At the r²SCAN level, Mg substituted at the Ru position in non-crystalline Ru50Ti50 (avg. over sites) (remark: not checked against measurements; a learned potential made the glass) shows a substitution energy (against bulk Mg and bulk Ru) of 1.01 eV.